Computed values

formula, symmetry, theory, result
CaIr2Zn4, I4/mmm, r2SCAN meta-GGA, field gradient Vzz (Ir) -32.3 ×10²¹ V/m²; field gradient's asymmetry (Ir) 0.00
AlZn2AuY4, R-3m, r2SCAN meta-GGA, field gradient Vzz (Au) 7.96 ×10²¹ V/m²; field gradient's asymmetry (Au) 0.00; quadrupole coupling size (Au) 105 MHz; highest NQR line (Au) 52.6 MHz
AuIrTa2, P4/mmm, r2SCAN meta-GGA, field gradient Vzz (Ta) 5.72 ×10²¹ V/m²; quadrupole coupling size (Ta) 439 MHz; highest NQR line (Ta) 94.0 MHz; field gradient Vzz (Ir) -7.08 ×10²¹ V/m²; field gradient's asymmetry (Ir) 0.00
Ga3IrEu2, P6_3/mmc, r2SCAN meta-GGA, field gradient Vzz (Ir) -4.85 ×10²¹ V/m²; field gradient's asymmetry (Ir) 0.34
Ba12Pd6Sb, Im-3, r2SCAN meta-GGA, field gradient Vzz (Ba) 6.29 ×10²¹ V/m²; field gradient's asymmetry (Ba) 0.41; quadrupole coupling size (Ba) 35.9 MHz; highest NQR line (Ba) 18.5 MHz; field gradient Vzz (Pd) 7.64 ×10²¹ V/m²; field gradient's asymmetry (Pd) 0.47
AgPd2Ba8, C2/m, r2SCAN meta-GGA, field gradient Vzz (Pd) -5.27 ×10²¹ V/m²; field gradient's asymmetry (Pd) 0.28; quadrupole coupling size (Pd) 84.1 MHz; highest NQR line (Pd) 24.8 MHz; field gradient Vzz (Ag) 4.16 ×10²¹ V/m²; field gradient's asymmetry (Ag) 0.74
Ga2IrRhSr, I-4m2, r2SCAN meta-GGA, field gradient Vzz (Ir) 24.5 ×10²¹ V/m²; field gradient's asymmetry (Ir) 0.00; quadrupole coupling size (Ir) 484 MHz; highest NQR line (Ir) 242 MHz
Ir4Mg8Sr, I4/mmm, r2SCAN meta-GGA, field gradient Vzz (Ir) -41.1 ×10²¹ V/m²; field gradient's asymmetry (Ir) 0.23
Pt3IrO8, P63mc, r2SCAN meta-GGA, field gradient Vzz (Ir) 26.1 ×10²¹ V/m²; field gradient's asymmetry (Ir) 0.00; quadrupole coupling size (Ir) 516 MHz; highest NQR line (Ir) 258 MHz
CaBiIrO6, P-31c, r2SCAN meta-GGA, field gradient Vzz (Bi) 1.51 ×10²¹ V/m²
IrMo2Nb3, Cmmm, r2SCAN meta-GGA, field gradient Vzz (Ir) 24.0 ×10²¹ V/m²; field gradient's asymmetry (Ir) 0.13
CsHgPo, Immm, r²SCAN+rVV10, field gradient Vzz (Hg) 52.9 ×10²¹ V/m²; field gradient's asymmetry (Hg) 0.19
AuAg2IrBa6, P2_1/c, r2SCAN meta-GGA, field gradient Vzz (Au) -4.33 ×10²¹ V/m²; field gradient's asymmetry (Au) 1; quadrupole coupling size (Au) 57.3 MHz; highest NQR line (Au) 33.1 MHz
Rb5AuO, C2/c, r2SCAN meta-GGA, field gradient Vzz (Au) -4.44 ×10²¹ V/m²; field gradient's asymmetry (Au) 0.09; quadrupole coupling size (Au) 58.8 MHz; highest NQR line (Au) 29.4 MHz
Ba3Ag3Au, C2/m, r2SCAN meta-GGA, field gradient Vzz (Au) 22.8 ×10²¹ V/m²; field gradient's asymmetry (Au) 0.18; quadrupole coupling size (Au) 301 MHz; highest NQR line (Au) 151 MHz
AuTi10Sb5, I422, r2SCAN meta-GGA, field gradient Vzz (Au) 13.5 ×10²¹ V/m²; field gradient's asymmetry (Au) 0.00; quadrupole coupling size (Au) 179 MHz; highest NQR line (Au) 89.3 MHz
PtIr4Rh5, P4/mmm, r2SCAN meta-GGA, field gradient Vzz (Pt) 2.10 ×10²¹ V/m²; field gradient's asymmetry (Pt) 0.00
AlZn2AuLa, Imm2, r2SCAN meta-GGA, field gradient Vzz (Au) 7.27 ×10²¹ V/m²; field gradient's asymmetry (Au) 0.35
HgPb4Br8, C2/m, r²SCAN+rVV10, field gradient Vzz (Hg) -2.55 ×10²¹ V/m²; field gradient's asymmetry (Hg) 0.58; quadrupole coupling size (Hg) 23.9 MHz; highest NQR line (Hg) 12.6 MHz
PdIrNi2, R-3m, r2SCAN meta-GGA, field gradient Vzz (Ir) 8.49 ×10²¹ V/m²; field gradient's asymmetry (Ir) 0.00
PtPd4Mn5, Pmmm, r2SCAN meta-GGA, field gradient Vzz (Pt) 11.5 ×10²¹ V/m²; field gradient's asymmetry (Pt) 0.35
In3PtSc4, P4/mmm, r2SCAN meta-GGA, field gradient Vzz (Pt) 5.95 ×10²¹ V/m²; field gradient's asymmetry (Pt) 0.00
Au4BaGe12, Im-3, r2SCAN meta-GGA, field gradient Vzz (Au) 10.5 ×10²¹ V/m²; field gradient's asymmetry (Au) 0.00; quadrupole coupling size (Au) 139 MHz; highest NQR line (Au) 69.5 MHz
Cd2HgCs2Se4, C2/m, r²SCAN+rVV10, field gradient Vzz (Hg) 45.2 ×10²¹ V/m²; field gradient's asymmetry (Hg) 0.11